DFT results

Calculations on AuK2AsS4 (space group P2_1/m) with HSE06 yield a computed largest spacing between adjacent energy levels near the Fermi level of 1.921 eV and a computed occupied-unoccupied gap of 1.921 eV.
Calculations on a Mo-for-Ta substitution (Mo_{Ta}) (site 3 of 4) in WTa (space group P-1) (1-in-16 replacement) with HSE06 yield a substitutional energy of -0.47 eV.
Calculations on a neutral Pd-site vacancy (V_{Pd}) (next to 2 Ca and 10 Pd) in Pd7Ca (space group Fm-3m) (calculated in a cell of 32 atoms) with r2SCAN+SOC yield a near-Fermi-level density of states (DOS, window half-width ≈ 0.4 eV) of 1.087 states/eV per atom.
With PET-OMAD-S (machine-learned potential), we obtain for NbTa2Si2 (space group P4/mbm) a Debye temperature ΘD from the average sound velocity of 416.9 K.
With r2SCAN+rVV10, we obtain for a Pd-for-Pt substitution (Pd_{Pt}) in Al2PtRu (space group P4/mmm) (1-in-8 replacement) a near-Fermi-level density of states (DOS, window half-width ≈ 0.4 eV) of 0.169 states/eV per atom.
Calculations on Pt substituting for Ir (site 2 of 2) in RuIr3 (space group I4/mmm) (1 in 24) with r2SCAN+rVV10 yield a near-Fermi-level density of states (DOS, window half-width ≈ 0.4 eV) of 0.856 states/eV per atom.
With PET-OMAD-S (machine-learned potential), we obtain for a neutral Ag-site vacancy (V_{Ag}) (site 3 of 3) in BiAg5Sc6 (space group Immm) (24-atom simulation cell, with respect to the elemental phases) a ΔEf of 1.32 eV.
Calculations on the (100) surface of Co3PtNi2 (space group C2/m) (11.4 Å film) with HSE12s (remark: doubtful: it includes the strain energy of another functional's geometry) yield a γ_surf of 1.44 J/m2.
With PBEsol, we obtain for Ga2Rh2RuMn (space group Cm) a formation enthalpy of -0.46 eV/atom.
Calculations on La6CSb2 (space group Fm-3m) with r2SCAN+D3(BJ) yield a formation enthalpy of -0.71 eV/atom.
Calculations on Sr6Sb3O2 (space group I4/mmm) with HSE06 (remark: doubtful: it includes the strain energy of another functional's geometry) yield a formation enthalpy of -1.70 eV/atom.
Calculations on a neutral Ti-on-Ir antisite in TiIr4Zn2Ga (space group P4/mmm) (32-atom cell) with r²SCAN yield a mean outward relaxation of the nearest neighbours around the defect of 0.069 angstrom and a displacement d_max of the most displaced host atom of 0.135 angstrom.
Calculations on CuGe2As3(010) surface (space group Cc) (slab thickness = 11.9 Å) with vdW-DF2 yield a WF of 4.88 eV.
Calculations on BiCu3Se4(010) surface (space group Pmn2_1) (slab thickness = 13.7 Å) with r²SCAN yield a near-Fermi-level density of states (DOS, window half-width ≈ 0.2 eV) of 0.737 states/eV per atom.
With HSE06, we obtain for Cu4Sr4SOSe2F4 (space group I4mm) a theoretical density of 5.399 g cm⁻³, a mean NN distance of 2.386 angstrom, a lattice constant a of 5.605 angstrom, a lattice parameter c of 17.36 angstrom, a mean interatomic distance between sulfur and its 4 nearest neighbouring atoms of 2.434 angstrom and a mean interatomic distance between oxygen and its 4 nearest neighbouring atoms of 2.203 angstrom.
Calculations on AgAuMn(100) surface (space group I4mm) (slab thickness = 6.6 Å) with r²SCAN yield a near-Fermi-level density of states (DOS, window half-width ≈ 0.2 eV) of 0.434 states/eV per atom, a spin polarisation near the Fermi level of -42.74 % and a maximum atom-resolved spin moment of 4.325 μB.